Calculated properties

[GGA-PBEsol] Nb3Au (Pm-3n): density of states within about 0.4 eV of the Fermi level = 1.158 states/eV per atom
[GGA-PBEsol] CdIn4As4Se (R3m), (11-20) surface, 6.5 Å film: electron affinity = 4.49 eV
[SevenNet-0 (machine-learned potential)] tetragonal Co11Pb3Si2 (P4/mmm, no. 123): volume = 12.9 Å³/atom
[r2SCAN+SOC] triclinic MgHfZn11 (P-1, no. 2), Li replacing Zn (site 5 of 7), 1 out of 22: density of states within about 0.4 eV of the Fermi level = 0.232 states/eV per atom